Computed values

[r²SCAN+rVV10] (100)-oriented Si0.5Ge0.5 with a 2×1 surface whose dimer atoms each carry one H, etch step (*GeH)(*Si)2Si(OH) + H2O(g) → (*Si)2Si(OH)2 + *GeH2 (H2O breaking the Si-Ge dimer bond), initial coordination shell of Si: O at 1.66 Å, two Si at 2.35 and 2.36 Å, Ge at 2.47 Å, rupture of the 2.47 Å bond, supercell area 1.22 nm² (remark: one random arrangement of the alloy): Δμ_⊥ per cell (initial surface → TS, outward positive) = 0.32 e Å, net charge on the reacting Ge atom at the transition state from Hirshfeld population analysis = -0.05 e, net charge on the reacting Si atom at the transition state from Hirshfeld population analysis = 0.24 e, net charge on the reacting O atom at the transition state from Hirshfeld population analysis = -0.13 e, net charge on the reacting H atom at the transition state from Hirshfeld population analysis = 0.14 e, outward supercell dipole with surface-bound products minus that of the starting surface = -0.03 e Å
[r²SCAN+rVV10] Si(111), with one F on each top Si atom, etch step (*Si)3SiF + NH3(g) → (*Si)3Si(NH2) + HF(g) (NH3 replacing F), 1.15 nm² cell: change in outward dipole moment per cell after the reaction step and removal of any gaseous product, relative to the surface before the step = 0.36 e Å
[r²SCAN+rVV10] α-cristobalite SiO2(101) surface with 4.9 single silanols/nm², etch step (*O)2SiF2 + PF3(g) → (*O)SiF3 + *OPF2 (PF3 breaking the Si-O back bond; once the site has reacted with 1 HF), periodic slab with a lateral area of 1.63 nm²: outward supercell dipole with surface-bound products minus that of the starting surface = 0.01 e Å
[r²SCAN+rVV10] a-Si3N4 with coverages of 4.3 nm⁻² for F and 4.3 nm⁻² for NH, etch step (*N)2SiF2 + COF2(g) → (*N)SiF3 + *N(COF) (COF2 breaking the Si-N back bond; once the site has reacted with 1 HF), 1.16 nm² slab cell, reaction at the Si with starting bonds of 1.58 and 1.58 Å to F and 1.72 and 1.74 Å to N, of which the 1.72 Å one is cleaved (remark: its edge-sharing tetrahedra may be unusually reactive; one patch of a glass that a learned potential made; one site of one small amorphous model; the surface is metastable, as it has a lower form): outward supercell dipole with surface-bound products minus that of the starting surface = -0.35 e Å
[r²SCAN+rVV10] uncovered MgO (100) crystal face, etch step CHF3(g) → CHF2 (on 1 Mg and 1 O) + F (on 1 Mg) (CHF3 breaking its C-F bond), periodic slab with a lateral area of 1.41 nm²: outward supercell dipole with surface-bound products minus that of the starting surface = -0.78 e Å
[r²SCAN+rVV10] H-Ge(100) surface (2×1, 1 H on each dimer atom), etch step (*Ge)GeF3 + HF(g) + H2O(g) → *GeH + GeF4(g) + H2O(g) (HF breaking the last Ge-Ge back bond, with H2O as the proton's relay; once the site has reacted with 2 HF), periodic slab with a lateral area of 1.28 nm²: Δμ_⊥ per cell (initial surface → TS, outward positive) = 0.24 e Å, net charge on the reacting F atom at the transition state from Hirshfeld population analysis = -0.21 e, net charge on the reacting O atom at the transition state from Hirshfeld population analysis = -0.14 e
[r²SCAN+rVV10] bare (110) face of GaP, reaction SiH4(g) → SiH3* + H* (dissociative adsorption; SiH3 goes to the P atom and H to the Ga atom) at two bonded surface atoms (bare Ga and bare P), periodic cell with a 1.25 nm² cross section: change in the cell's outward dipole (with the products adsorbed, from the surface before the step) = 0.10 e Å
[r²SCAN+rVV10] clean Si(001)-2×1, with its top layer of Ge, reaction Te (adatom) + Ge (top layer) → Te (top layer) + Ge (adatom) (incorporation of an adatom), periodic cell with a 2.36 nm² cross section (remark: includes a rearrangement of the surface): change in the cell's outward dipole (with Te in the top layer, and the Ge atom that it displaced as an adatom nearby, from the slab with Te as an adatom) = 0.06 e Å